Computed values

| Compound | Symmetry | Functional | Result |
|---|---|---|---|
| YbPdAuSi2 | I-4m2 | r2SCAN | plasma frequency 4.90 eV; rms Fermi velocity 5.27 ×10⁵ m/s; resistivity times mean free path 11.3 ×10⁻¹⁶ Ω m²; lowest plasma frequency 4.65 eV; highest plasma frequency 5.35 eV; resistivity times mean free path along best axis 8.66 ×10⁻¹⁶ Ω m² |
| Zr5Fe | C2/m | r2SCAN | nearest neighbours (Zr–Fe) 2.64 Å; nearest neighbours (Zr–Zr) 3.09 Å |